{"formula": "Ni3Si", "sg": "#221", "case": "Br trapped at a vacancy of Si", "xc": "r2SCAN+rVV10 on rescaled r2SCAN geometries", "remark": "not checked against measurements; the small cell strains the interstitial, raising its energy", "base-10 logarithm of the number of vacancies per host atom needed to bind half of the bromine atoms at 100 °C": -92.3, "base-10 logarithm of the number of vacancies per host atom needed to bind half of the bromine atoms at 400 °C": -50.8, "base-10 logarithm of the number of vacancies per host atom needed to bind half of the bromine atoms at 800 °C": -31.6}
{"formula": "Ru2Al3", "sg": "#139", "case": "Br trapped at a vacancy of Ru", "xc": "PBEsol on rescaled r2SCAN geometries", "remark": "not checked against measurements; the small cell strains the interstitial, raising its energy", "base-10 logarithm of the number of vacancies per host atom needed to bind half of the bromine atoms at 100 °C": -61.6, "base-10 logarithm of the number of vacancies per host atom needed to bind half of the bromine atoms at 400 °C": -34.4, "base-10 logarithm of the number of vacancies per host atom needed to bind half of the bromine atoms at 800 °C": -21.8}
{"formula": "HfN", "sg": "#225", "case": "Br trapped at a vacancy of Hf", "xc": "r2SCAN+rVV10 on rescaled r2SCAN geometries", "remark": "not checked against measurements; the small cell strains the interstitial, raising its energy", "base-10 logarithm of the number of vacancies per host atom needed to bind half of the bromine atoms at 100 °C": -71.6, "base-10 logarithm of the number of vacancies per host atom needed to bind half of the bromine atoms at 400 °C": -39.9, "base-10 logarithm of the number of vacancies per host atom needed to bind half of the bromine atoms at 800 °C": -25.2}